| Compound | Space group | System | Method | Average C–Al bond length (3 bonds of the defect C, 80-site supercell, single k-point) [Å] | Shortest F–Al bond length at the defect (80-site supercell, single k-point) [Å] |
|---|---|---|---|---|---|
| alpha-Al2O3 | R-3c | C on O's site next to F on O's site, charge -3, C1 symmetry | RPBE at r2SCAN's lattice | 1.904 | 1.810 |